Compound & Space group & Case & Functional & Result \\
\hline
(11-20)-oriented Zr4GaPN2 surface & No. 187 & film 5.0 angstroms in thickness & r2SCAN & mean distance to the closest neighbouring atom 2.288 Å; separation of the film's two opposite outermost atomic planes 4.011 Å; shortest interatomic distance 2.101 Å \\
(001)-oriented BeTlBr3 surface & No. 12 & film 5.4 angstroms in thickness & HSE06 & mean distance to the closest neighbouring atom 2.372 Å; separation of the film's two opposite outermost atomic planes 2.626 Å; shortest interatomic distance 2.135 Å \\
(10-10)-oriented Sc3Ir2Co surface & No. 164 & film 7.7 angstroms in thickness & PBEsol & mean distance to the closest neighbouring atom 2.574 Å; separation of the film's two opposite outermost atomic planes 6.473 Å; shortest interatomic distance 2.336 Å \\
(110)-oriented CrCo5Al4 surface & No. 123 & film 4.0 angstroms in thickness & PBEsol & mean distance to the closest neighbouring atom 2.376 Å; separation of the film's two opposite outermost atomic planes 2.376 Å; shortest interatomic distance 2.245 Å \\
(0001)-oriented Ti4Al3 surface & No. 176 & film 4.5 angstroms in thickness & r2SCAN & mean distance to the closest neighbouring atom 2.768 Å; separation of the film's two opposite outermost atomic planes 2.333 Å; shortest interatomic distance 2.720 Å \\
(001)-oriented Ag2PO4 surface & No. 70 & film 11.8 angstroms in thickness & PBEsol & mean distance to the closest neighbouring atom 1.714 Å; separation of the film's two opposite outermost atomic planes 10.93 Å; shortest interatomic distance 1.537 Å \\
Y2AsSb & - & (11-20) film, about 8 Å thick (on the ordered crystal's own axes), with Lu for the outermost Y & PBEsol & mean distance to the closest neighbouring atom 2.814 Å; out-of-plane distance between the outermost atoms 6.465 Å; distance from a substituted site to the nearest host atom in the film 2.752 Å \\
(010)-oriented ZrTiTe3 surface & No. 11 & film 9.5 angstroms in thickness & r2SCAN & mean distance to the closest neighbouring atom 2.722 Å; separation of the film's two opposite outermost atomic planes 8.583 Å; shortest interatomic distance 2.576 Å \\
(100)-oriented DyFe4Si2 surface & No. 136 & film 10.4 angstroms in thickness & PBEsol & mean distance to the closest neighbouring atom 2.353 Å; separation of the film's two opposite outermost atomic planes 10.17 Å; shortest interatomic distance 2.235 Å \\
(10-10)-oriented Sr3RhIn3Sn2 surface & No. 189 & film 13.3 angstroms in thickness & r2SCAN & mean distance to the closest neighbouring atom 3.008 Å; separation of the film's two opposite outermost atomic planes 12.03 Å; shortest interatomic distance 2.934 Å \\
(001)-oriented V2Mo5 surface & No. 12 & film 6.8 angstroms in thickness & r2SCAN & mean distance to the closest neighbouring atom 2.536 Å; separation of the film's two opposite outermost atomic planes 5.562 Å; shortest interatomic distance 2.476 Å \\
(100)-oriented TaRh2 surface & No. 65 & film 5.8 angstroms in thickness & r2SCAN & mean distance to the closest neighbouring atom 2.643 Å; separation of the film's two opposite outermost atomic planes 3.994 Å; shortest interatomic distance 2.582 Å \\
(11-20)-oriented ordered CsYS1.5Te0.5 surface & No. 156 & film 8.3 angstroms in thickness & HSE06 & mean distance to the closest neighbouring atom 2.854 Å; separation of the film's two opposite outermost atomic planes 7.798 Å; shortest interatomic distance 2.573 Å \\
VNbO4 & P-421m & (100) surface, 9.4 Å film & r2SCAN & mean distance to the closest neighbouring atom 1.902 Å; separation of the film's two opposite outermost atomic planes 9.125 Å; shortest interatomic distance 1.852 Å \\
(001)-oriented HfZr2C3 surface & No. 139 & film 13.9 angstroms in thickness & r2SCAN & mean distance to the closest neighbouring atom 2.289 Å; separation of the film's two opposite outermost atomic planes 11.65 Å; shortest interatomic distance 2.234 Å \\
(110)-oriented double perovskite Ba2CdTeO6 surface & - & film 11.8 angstroms in thickness & HSE06 & mean distance to the closest neighbouring atom 2.117 Å; separation of the film's two opposite outermost atomic planes 11.20 Å; shortest interatomic distance 1.852 Å \\